Computed values

InGaS3 in Cmc21 (-1% uniaxial strain along [100]) was studied in MACE-MPA-0+D3(BJ) (machine-learned potential), where its E$_{strained}$ − E$_{unstrained}$ equals 0.651 meV atom⁻¹ and its stress along the uniaxial loading direction (positive for tension) equals -0.958 GPa.

monoclinic CaWO$_{4}$ in P2/c, No. 13 (ε$_{biax}$ = +1.6% in the (100) plane) was studied in DFT-PBEsol, where its E$_{strained}$ − E$_{unstrained}$ equals 3.192 meV atom⁻¹ and its direction-averaged in-plane stress σ$_{ip}$ (positive for tension) equals 2.474 GPa.

hexagonal LiSrP in P$\bar{6}$m2, No. 187 (ε$_{biax}$ = -2.4% in the (11$\bar{2}$0) plane) was studied in AM05, where its E$_{strained}$ − E$_{unstrained}$ equals 9.019 meV atom⁻¹ and its direction-averaged in-plane stress σ$_{ip}$ (positive for tension) equals -2.835 GPa.

hexagonal TiSiC$_{2}$ in P6$_{3}$mc, No. 186 (ε$_{biax}$ = -3% in the (10$\bar{1}$0) plane) was studied in rMS-RPBEl, where its E$_{strained}$ − E$_{unstrained}$ equals 23.12 meV atom⁻¹ and its direction-averaged in-plane stress σ$_{ip}$ (positive for tension) equals -10.43 GPa.

Within r2SCAN+D4, rhombohedral In$_{5}$Al$_{2}$P$_{4}$As$_{3}$ in R3m, No. 160 (ε$_{biax}$ = +2.4% in the (0001) plane) is found to have an E$_{strained}$ − E$_{unstrained}$ of 12.78 meV atom⁻¹ and a direction-averaged in-plane stress σ$_{ip}$ (positive for tension) of 3.292 GPa.

3C-SiC (+2.25% shear, axes [110] and [001]) was studied in DFT-PBEsol, where its E$_{strained}$ − E$_{unstrained}$ equals 3.985 meV atom⁻¹ and its tangential stress equals 5.484 GPa.

Heusler Fe$_{2}$GaV (ε$_{biax}$ = -2.25% in the (001) plane) was studied in PET-MAD-S 1.6 (machine-learned potential), where its E$_{strained}$ − E$_{unstrained}$ equals 17.89 meV atom⁻¹ and its direction-averaged in-plane stress σ$_{ip}$ (positive for tension) equals -11.56 GPa.

Within MACE-MPA-0 (machine-learned potential), rhombohedral Li$_{2}$TlAsI$_{6}$ in R$\bar{3}$, No. 148 (uniaxially strained by +2% along [0001], zero transverse strain) is found to have an E$_{strained}$ − E$_{unstrained}$ of 0.623 meV atom⁻¹ and a stress along the uniaxial loading direction (positive for tension) of 0.259 GPa.